Computed values

Calculations on a Ga atom (bonded to 4 O; 3.41 Å from the defect) at interstitial H (charge +1; as a hydroxyl; nearest metals Ga at 2.4 Å, Zn at 2.5 Å, Ga at 2.5 Å, Ga at 2.8 Å and In at 2.9 Å) in amorphous In-Ga-Zn-O (In:Ga:Zn = 2:2:1) with LAK on r2SCAN geometries (remark: such values missed their lab check; a learned potential made the glass; includes a lasting rearrangement of the glass) yield a ⁷¹Ga quadrupole coupling C_Q (eQV_zz/h) of -14.4 MHz. Calculations on a Ga atom (bonded to 4 O; 3.30 Å from the defect) at an O vacancy holding one H (charge -1; as H on metal; the missing O was bonded to 2 In and 1 Zn; nearest metals Zn at 1.8 Å, In at 2.3 Å, In at 2.3 Å, Ga at 3.2 Å and Ga at 3.7 Å) in amorphous InGaZnO<sub>4</sub> with a low mass density of 4.75 g cm⁻³ with LAK on r2SCAN geometries (remark: such values missed their lab check; a learned potential made the glass; metals trap two of the electrons, and in HSE06 such forms are almost never as stable as charge +1) yield a ⁷¹Ga quadrupole coupling C_Q (eQV_zz/h) of 26.6 MHz. With HSE06 on r2SCAN geometries, we obtain for a Ga atom (bonded to 4 O; 3.96 Å from the defect) at interstitial H (charge -1; as H on metal; nearest metals Zn at 1.7 Å, In at 1.9 Å, Zn at 2.5 Å, Ga at 3.0 Å and In at 3.1 Å) in amorphous In-Ga-Zn oxide (In:Ga:Zn = 3:1:1) (remark: such values missed their lab check; a learned potential made the glass; usually not the lowest form at this charge) a ⁷¹Ga quadrupole coupling C_Q (eQV_zz/h) of 15.9 MHz. With LAK on r2SCAN geometries, we obtain for a Ga atom (bonded to 4 O at 1.82 to 1.88 Å) in amorphous In-Ga-Zn-O (In:Ga:Zn = 4:2:3) (defect-free, quenched sample 2) (remark: such values missed their lab check; a learned potential made the glass) a ⁷¹Ga quadrupole coupling C_Q (eQV_zz/h) of 21.2 MHz.